Crystal  Space group  Method  Remark  Calculated exciton binding energy Eb accounted for in the optical band gap [eV]
ZnTa₂N₄ (zinc tantalum nitride)  Fd3̄m  the Wannier-Mott model (on r2SCAN's masses and permittivity)  by the Wannier-Mott model  0.02
Al4SiC4  Pnma  the Wannier-Mott model (on r2SCAN's masses and permittivity)  by the Wannier-Mott model  0.07
AgZnInTe₃ (silver zinc indium telluride)  Cm  the Wannier-Mott model (on r2SCAN's masses and permittivity)  by the Wannier-Mott model  0.01
Ag3PTe4  Pmn21  the Wannier-Mott model (on r2SCAN's masses and permittivity)  by the Wannier-Mott model  0.00